First-principles data

crystal; symmetry; system; expt.; method; result
Fr2CrSe2; Ibam; -; -; PBEsol; "density of states within about 0.4 eV of the Fermi level 0.481 states/eV per atom; spin polarisation near the Fermi level 99.73 %; largest spin moment on one atom 3.458 μB"
paramontroseite VO₂; -; -; -; optPBE-vdW; "density of states within about 0.4 eV of the Fermi level 0.523 states/eV per atom; spin polarisation near the Fermi level 89.88 %; largest spin moment on one atom 1.027 μB"
cubic perovskite SrFeO₃; -; -; ordered moment = 2.7 μB (perovskite, for Fe, 77 K, helical spin structure); r2SCAN+rVV10; "density of states within about 0.4 eV of the Fermi level 0.165 states/eV per atom; spin polarisation near the Fermi level 11.11 %; largest spin moment on one atom 3.290 μB"
LiTi₃O₆; R3; neutral lithium vacancy, cell size N_atoms = 40; -; HSE06; "density of states within about 0.4 eV of the Fermi level 0.063 states/eV per atom; spin polarisation near the Fermi level 68.18 %; net spin moment of the cell 3 μB; largest spin moment on one atom 0.411 μB"
SrMg₄Pd₂; P4₂/mnm; -; -; r2SCAN; density of states within about 0.4 eV of the Fermi level 0.399 states/eV per atom
Sr₃ScIn₁₂; P4/mmm; neutral scandium-on-strontium antisite defect (site 2 of 2), cell size N_atoms = 32; -; r2SCAN; density of states within about 0.4 eV of the Fermi level 0.494 states/eV per atom
RuNi4Si10; R-3m; -; -; OFR2; density of states within about 0.4 eV of the Fermi level 0.267 states/eV per atom
FeCo4NiPd2; Cm; -; -; r2SCAN; "density of states within about 0.4 eV of the Fermi level 0.862 states/eV per atom; spin polarisation near the Fermi level -68.07 %; largest spin moment on one atom 3.079 μB; energy of mixing from FeCo4Pd3 and FeCo4Ni3 in the Pm structure 17.81 meV/atom"
Cu2Ni3Ge2; R-3m; neutral Cu vacancy, 28-atom cell; -; r2SCAN+rVV10; density of states within about 0.4 eV of the Fermi level 0.483 states/eV per atom
Y₃Rh₂AuIn₃; P31m; neutral rhodium vacancy, cell size N_atoms = 27; -; HSE06; density of states within about 0.4 eV of the Fermi level 0.527 states/eV per atom
HfRhSn; P-62c; neutral Sn vacancy, 36-atom cell; -; LAK; density of states within about 0.4 eV of the Fermi level 0.399 states/eV per atom
TaSi₂; P3₁12; sodium replacing silicon, 1/18 substitution; -; r2SCAN+D3(BJ); density of states within about 0.4 eV of the Fermi level 0.274 states/eV per atom